unmodified NiAl (110) surface, ordered monolayer of the thiol C4H10S (R-SH → RS* + ½ H2, R = butyl), 3.46 molecules per nm², 2 per cell by rev-vdW-DF2 (remark: this kind of calculation missed its lab check; such tilts were far too large) => mean tilt of the tails from the surface normal 59 degrees
pristine (110) surface of rutile TiO2, ordered monolayer of the thiol C11H22S (R-SH → RS* + H*, R = undec-10-enyl, H* on a surface anion), 5.23 molecules per nm², 2 per cell by rev-vdW-DF2 (remark: this kind of calculation missed its lab check; sensitive to the slab's thickness; such tilts were far too large; not every molecule is bonded to the surface; protons moved, so the layer isn't quite the equation's product) => mean tilt of the tails from the surface normal 27.5 degrees